Q: What does PBEsol on r2SCAN+rVV10 geometries give for free-standing ZnO(110) film, zinc blende (F-43m), 10 cation layers (hkl for a 4.5 × 4.5 × 4.5 Å cell, 2×2 in-plane cell, +3 H2O per face per 58 Å²) (remark: not checked against measurements)?
A: The energy relative to the bulk wurtzite (P63mc) phase and free H2O at 0 K is 22.8 meV per cation and the energy of the crystal that it was cut from relative to the bulk wurtzite (P63mc) phase is 13.9 meV per cation.